With DFT (PBE), we obtain for InF3 in Pm-3m a density of 3.906 g/cm³, a mean distance to the nearest neighbour of 2.090 Å, a lattice constant a of 4.180 Å and a mean distance from the In site to its 6 nearest neighbours of 2.090 Å. In the lab, InF3 (hexagonal, R-3c) shows a density of 4.39 g/cm³ (298 K).